Calculated properties

Compound  Space group  System  Theory  NQCC of ¹¹⁵In [MHz]  Local spin population from Voronoi analysis [electrons]
bixbyite indium sesquioxide  Ia3̄, no. 206  Br_O defect, charge +2, spin 1/2, about C1 symmetry, nucleus: In with 6 O at 2.13 to 2.28 Å, 2.28 Å from the atom with the most spin  PBEsol on HSE06 geometries  170  -0.004